Computed values

Formula  Symmetry  Case  Method  Result  experimental value
LaSeS5  P1  -  r2SCAN+rVV10  bulk modulus 20 GPa  -
IS8Si2Tb3  C2/c, no. 15  (312) facet  r²SCAN  surface energy 0.43 J/m2  -
tetragonal BiClO  P4/nmm, no. 129  -  r²SCAN  energy of formation -1.42 eV/atom  formation enthalpy = -366.9 kJ/mol (298.15 K)
Nd2NiSb4  P-4m2  -  r2SCAN+rVV10  density 7.59 g/cm³; energy above competing phases 3 meV/atom; states at Fermi level 0.44 per eV per atom  -
Fe3Al2Si4  Cmcm  -  r²SCAN  mean energy of a set of vacancies 1.32 eV  -
InBF4  Pnma  -  r2SCAN+rVV10  net moment 0.00 μB/atom  -
TaGe  Pnma  (110) surface  r²SCAN  work function 4.54 eV  -
Al11HgMg17  Cm, no. 8  (110) facet  r²SCAN  adsorption energy of whole NH3 in r2SCAN -0.91 eV  -